harmonic transition-state theory on r2SCAN+rVV10//rev-vdW-DF2 predicts that the surface reaction between Al(CH3)2* and MoOCl3* giving Al(CH3)2Cl* and MoOCl2* on molybdenum (110) (remark: the same calculation in rev-vdW-DF2 missed its lab check on barriers; further bonds break past the saddle) has a base-10 logarithm of the per-site forward rate constant in s⁻¹ at 200 °C and unit coverages of 10.2, a base-10 logarithm of the per-site forward rate constant in s⁻¹ at 300 °C and unit coverages of 10.6, a base-10 logarithm of the per-site forward rate constant in s⁻¹ at 400 °C and unit coverages of 10.8 and a log10 kb (s⁻¹ per site, unit coverages) at 300 °C of 12.2. harmonic transition-state theory on rev-vdW-DF2 gives CH2CHC(O)CHCCHC* + O* -> CHCHC(O)CHCCHC* + OH* on Ni (111) (remark: this method missed its lab check on barriers) a base-10 logarithm of the per-site forward rate constant in s⁻¹ at 200 °C and unit coverages of -1.7, a base-10 logarithm of the per-site forward rate constant in s⁻¹ at 300 °C and unit coverages of 0.9, a base-10 logarithm of the per-site forward rate constant in s⁻¹ at 400 °C and unit coverages of 2.7 and a log10 kb (s⁻¹ per site, unit coverages) at 300 °C of 3.4. harmonic transition-state theory on RPBE//rev-vdW-DF2 gives the reaction Ru(CH2CHCHCH2)(PhEt)* + O* → Ru(cyclo[C(CHCH3)CHCHCHCHCH])(CH2CHCHCH2)* + OH* on Ru(0001) (PhEt: ethylbenzene) (remark: the barrier may be too low, as DFT didn't follow the whole path) a base-10 logarithm of the per-site forward rate constant in s⁻¹ at 200 °C and unit coverages of -1.2, a base-10 logarithm of the per-site forward rate constant in s⁻¹ at 300 °C and unit coverages of 1.3, a base-10 logarithm of the per-site forward rate constant in s⁻¹ at 400 °C and unit coverages of 3.1 and a log10 kb (s⁻¹ per site, unit coverages) at 300 °C of 0.7. harmonic transition-state theory on rev-vdW-DF2 predicts that the reaction AlH(EtCp)* → AlH* + (EtCp)* on Al/Co-terminated CoAl(110) (remark: this method missed its lab check on barriers; no saddle, and the path may rise further) has a lg(k_fwd/s⁻¹) at 200 °C of 5.3, a lg(k_fwd/s⁻¹) at 300 °C of 6.8, a lg(k_fwd/s⁻¹) at 400 °C of 7.8 and a log10 kb (s⁻¹ per site, unit coverages) at 300 °C of 5.8.